Simulation summary

According to r²SCAN, SrAs$_{3}$ (strontium triarsenide) in No. 12 has a mean bond length at the As site for 2-fold coordination of 2.431 angstrom.